First-principles data

[DFT (r2SCAN)] zinc-blende MgSe (F-43m), +2.4% biaxial strain in the (111) plane, other dimensions held (remark: without LO-TO splitting): top optical phonon = 256 cm⁻¹
[DFT (PBEsol)] Ta2NbIr (Ama2): density of states within about 0.2 eV of the Fermi level = 0.538 states/eV per atom, shear modulus (Hill average) = 124.0 GPa, Young's modulus (Hill average) = 320.1 GPa, Poisson's ratio (Hill average) = 0.290, longitudinal speed of sound in a polycrystal = 5.112 km/s, transverse speed of sound in a polycrystal = 2.777 km/s
[DFT (r2SCAN)] L12 Ni₃Co (Pm3̄m) (remark: doubtful: the cells may be in different spin or electronic states, so their differences needn't come from the stated change): density = 9.194 g/cm³, mean distance to the nearest neighbour = 2.467 Å, shortest distance from Co to its first shell of neighbours = 2.467 Å
[r2SCAN0] silver sesquioxide (Fdd2), -1% isotropic strain within the (100) plane: calculated smallest direct gap = 3.125 eV, energy relative to the unstrained cell = 1.634 meV/atom, mean in-plane stress, positive in tension = -2.131 GPa
[PBEsol on HSE06 bands + SOC] GaAl₂P₃ (P3m1), under uniaxial strain of -1.6% in the [0001] direction (remark: doubtful): hole mobility at 300 K (along the stress) = 565.5 cm²/(V s), hole mobility at 300 K (across the stress, on average) = 100.3 cm²/(V s)
[hybrid DFT (HSE06)] Ir₂RhCu (Pmm2), in the Ir₂RhPt lattice: density of states within about 0.2 eV of the Fermi level = 0.730 states/eV per atom, mean Fermi velocity = 4.689 10⁵ m/s
[DFT-LDA] PtPd (P6̄m2): density of states within about 0.2 eV of the Fermi level = 1.953 states/eV per atom, mean Fermi velocity = 2.861 10⁵ m/s
[rVV10] PtZr₂S₃Se₃ (P3m1): energy of formation = -1.13 eV per atom
[PET-OMAD-S (machine-learned potential)] InGa2Sb3 (Cmc21): transverse speed of sound in a polycrystal = 2.005 km/s, elastic Debye temperature = 213.2 K
[MACE-MPA-0 (machine-learned potential)] Ti₃Al₅ (Pmmm): lowest optical phonon at the zone centre (negative if imaginary) = 162.9 cm⁻¹
[DFT (r2SCAN)] ordered Ga₀.₅Al₀.₅As₀.₅Sb₀.₅ (Pmc2₁), +1% isotropic strain within the (100) plane (remark: without LO-TO splitting): top optical phonon = 344 cm⁻¹
[DFT (PBEsol)] Ti2Pt2PbSi (P-4m2) (remark: doubtful): mean electronic relative permittivity = 21.07, long-wavelength refractive index (mean over directions) = 4.590